Within r²SCAN, amorphous Si84Al16 oxide (remark: a learned potential made the glass) is found to have a ΔEf of -2.918 eV per atom.
Within r2SCAN+rVV10, amorphous Ge–As–Te (31 at.% Ge, 32 at.% As and 37 at.% Te) (remark: a learned potential made the glass; this method failed its lab check; its conductivities tend to be low) is found to have an Allen-Feldman thermal conductivity at 600 K of 0.148 W m-1 K-1.
amorphous HfAlLaOx (Hf:Al:La = 46:34:20) was studied in r2SCAN+rVV10 (remark: a learned potential made the glass), where its density equals 6.994 g/cc, its modulus of elasticity in tension equals 124.116 GPa, its cation coordination number (mean) equals 5.905, its average bond distance equals 2.124 Å and its energy of formation equals -3.587 eV per atom.
Within r²SCAN, amorphous Fe–Cu–Si–B–P–C (84.7 at.% Fe, 0.7 at.% Cu, 2.8 at.% Si, 7.8 at.% B, 3.8 at.% P and 0.2 at.% C) (remark: a learned potential made the glass) is found to have an isochoric specific heat capacity from harmonic phonons at 100 K of 0.239 J g⁻¹ K⁻¹, an isochoric specific heat capacity from harmonic phonons at 150 K of 0.334 J g⁻¹ K⁻¹, an isochoric specific heat capacity from harmonic phonons at 200 K of 0.388 J g⁻¹ K⁻¹, an isochoric specific heat capacity from harmonic phonons at 250 K of 0.419 J g⁻¹ K⁻¹, an isochoric specific heat capacity from harmonic phonons at 300 K of 0.439 J g⁻¹ K⁻¹ and an isochoric specific heat capacity from harmonic phonons at 400 K of 0.462 J g⁻¹ K⁻¹.